[WC] Na2MgH4 (space group No. 139): elastic constant C33 = 60.33 GPa, elastic constant C44 = 25.27 GPa, Poisson's ratio (Hill average) = 0.201, longitudinal speed of sound in a polycrystal = 6.637 km/s, transverse speed of sound in a polycrystal = 4.061 km/s, elastic Debye temperature = 579.2 K